DFT results

Crystal	Symmetry	Theory	Electronic density of states near the Fermi level (within about 0.4 eV) [states/eV per atom]
antifluorite Be2B	Fm-3m	DFT (r2SCAN)	0.234